SnZrSc2B [P4/mmm] by DFT-r2SCAN -> interband imaginary permittivity ε″ at 0.5 eV 1.4, interband imaginary permittivity ε″ at 0.75 eV 1.9, interband imaginary permittivity ε″ at 1 eV 7.9, interband imaginary permittivity ε″ at 1.25 eV 14, interband imaginary permittivity ε″ at 1.5 eV 19, interband imaginary permittivity ε″ at 2 eV 22
MnPbAg2F8 [P2/m] by r²SCAN+U -> energy offset ΔE to the next same-spin valence band 0.00 eV
Au3Pd4Sb2 [C2/m] by DFT-r2SCAN -> density of states at the Fermi level 0.29 per eV per atom
VTi5Sb2 [P-4m2], Sb-121 Moessbauer spectrometry by DFT-r2SCAN -> Sb isomer shift δ (vs. InSb) 3.04 mm/s, quadrupole coupling eQV_zz at the Sb site 1.37 mm/s, V_zz at the Sb nucleus -3.13 ×10²¹ V/m², antimony electric field gradient (EFG) asymmetry parameter 0.18
Ru5Zr3Si2 [P4/mbm] by DFT-r2SCAN -> average volume of zirconium atoms by Bader partitioning 13.2 Å³, average volume of ruthenium atoms by Bader partitioning 19.7 Å³, average volume of silicon atoms by Bader partitioning 10.0 Å³
Sn5Te6 [C2/m] by r²SCAN+rVV10 -> volume 32.1 Å^3/atom
InCuLiF6 [P42nm] by r²SCAN+U -> maximum spin moment within an atomic sphere 0.83 Bohr magnetons, ΔE (lowest non-altermagnetic order minus lowest altermagnetic order) -1.1 meV per magnetic atom
MnMgGeO4 [Imma] by r²SCAN+U -> per-atom electron population of the occupied Mn(3d) states 5.2, DOS-weighted average of E − E_VBM over occupied Mn 3d states -2.88 eV, per-atom electron population of the occupied Ge(4s) states 0.6, DOS-weighted average of E − E_VBM over occupied Ge 4s states -9.58 eV, per-atom electron population of the occupied Ge(4p) states 0.9, DOS-weighted average of E − E_VBM over occupied Ge 4p states -6.76 eV
AlPt5Ti4 [P4/mmm] by DFT-r2SCAN -> interband imaginary permittivity ε″ at 0.5 eV 69, interband imaginary permittivity ε″ at 0.75 eV 39, interband imaginary permittivity ε″ at 1 eV 51, interband imaginary permittivity ε″ at 1.25 eV 35, interband imaginary permittivity ε″ at 1.5 eV 24, interband imaginary permittivity ε″ at 2 eV 21
Sn2PdSr [Cmcm] by DFT-r2SCAN -> calculated band-gap energy (incl. SOC) 0.00 eV
FeMnCrAs [F-43m] by DFT-r2SCAN -> wavelength of the reflectance dip 510 nm, reflectance at the local minimum of the reflection spectrum 46 %
Cr4MgCu3O12 [Im-3] by r²SCAN+U -> logarithmic volume derivative of the magnetic moment 0.57, bulk modulus −V(∂P/∂V) 227 GPa
YKCs2As2 [Ibam] by r²SCAN+SOC -> valence-band spin splitting 0.00 meV, valence-band spin-splitting constant 0.00 eV Å, conduction-band spin splitting Δ_c 0.00 meV, spin-splitting coefficient α for conduction electrons 0.00 eV Å
RbMnRu2O8 [P-1] by DFT-r2SCAN -> V_zz at the Rb nucleus -6.44 ×10²¹ V/m², rubidium electric field gradient (EFG) asymmetry parameter 0.18, magnitude of the Rb quadrupole coupling constant 20.8 MHz, highest Rb NQR frequency 10.4 MHz, V_zz at the Mn nucleus 3.07 ×10²¹ V/m², manganese electric field gradient (EFG) asymmetry parameter 0.54
Tl2Pd3Se2 [R-3m] by DFT-r2SCAN -> centre of gravity of the occupied Se 4p states with respect to the Fermi energy -3.36 eV
AuNi3Ca2Ge4 [P-4m2] by DFT-r2SCAN -> per-atom electron population of the occupied Ge(4p) states 3.3, centre of gravity of the occupied Ge 4p states with respect to the Fermi energy -3.31 eV